r²SCAN predicts that Hf2LuN5Zr (Cmcm, #63) has an incompressibility of 221 GPa.
r²SCAN predicts that MgO12PtW2Y2 (P2_1, #4) has an incompressibility of 171 GPa.
r²SCAN predicts that Ba4Se9Ta2 (C2/c, #15) has an incompressibility of 35 GPa.
r²SCAN gives AsNbO5 (P2_1/c, #14) an incompressibility of 46 GPa.
r2SCAN+rVV10 gives FHf2MgN3 (R-3m, #166) an incompressibility of 164 GPa.
r²SCAN predicts that Al8Au3Ga (I4/mmm, #139) has an incompressibility of 109 GPa.
r2SCAN+rVV10 gives GaInLi2Se6Si2Te2 (P1, #1) an incompressibility of 30 GPa.
r2SCAN+U+rVV10 gives NiCrO4 (Cmcm) an incompressibility of 89 GPa.
r²SCAN gives N7RbSc3Ti3 (R3m, #160) an incompressibility of 191 GPa.
r²SCAN gives N16Ta3Ti13 (Pm-3m, #221) an incompressibility of 303 GPa.
r2SCAN+rVV10 predicts that WSeS (Pnnm) has an incompressibility of 56 GPa.
r²SCAN predicts that Al23Ge6O48Ru (Pm, #6) has an incompressibility of 188 GPa.
r2SCAN+U gives Ca3FeO12ScSi3 (Ia-3, #206) an incompressibility of 149 GPa.
r²SCAN predicts that MgTi5O10 (P21/m) has an incompressibility of 185 GPa.
r²SCAN gives orthorhombic PtSi (Pnma, #62) an incompressibility of 189 GPa.
PBEsol predicts that Ga5N4Ti8 (P-6m2, #187) has an incompressibility of 161 GPa.
r2SCAN+rVV10 gives AgBCuGaS4 (Pc, #7) an incompressibility of 94 GPa.
r²SCAN predicts that Cd10GdNaO8S4 (P1, #1) has an incompressibility of 74 GPa.
r2SCAN+rVV10 predicts that PbVO3(OH) (Pc) has an incompressibility of 30 GPa.
r²SCAN predicts that Al2Ru4Si (Pnma, #62) has an incompressibility of 245 GPa.
r2SCAN+U predicts that CuLa12Ni5O24 (P-1, #2) has an incompressibility of 137 GPa.
r²SCAN predicts that YGeNbO6 (P21/c) has an incompressibility of 142 GPa.
r2SCAN+rVV10 predicts that Ga3KLiPt3Zn2 (P4/nmm, #129) has an incompressibility of 61 GPa.
r²SCAN predicts that Fe5H30Mg6Mn3V (P1, #1) has an incompressibility of 79 GPa.